| formula | space group | case | method | result |
|---|---|---|---|---|
| Ni3InN | Pm-3m | Al substituting for In, 1 in 8 | r2SCAN meta-GGA | a 3.825 Å; mean dopant–neighbour distance over the 12 closest atoms 2.636 Å; volumetric strain based on volume per atom -0.956 % |
| MoS6Se2W3 | Imm2 | Te substituting for Se, 1 of 4 replaced | r2SCAN+D3(BJ) | a 3.213 Å; unit cell dimension b 25.57 Å; lattice parameter c 5.553 Å; mean dopant–neighbour distance over the 3 closest atoms 2.699 Å; volumetric strain based on volume per atom 2.018 % |